First-principles data

IrO3 in Pnna
functional: r2SCAN
G: 41 GPa
Young's modulus E: 107 GPa